Calculated properties

VFe2Co in Fm-3m; r²SCAN; saturation magnetisation μ_0M_s: 1.36 T; Fermi-level spin polarization: 25 %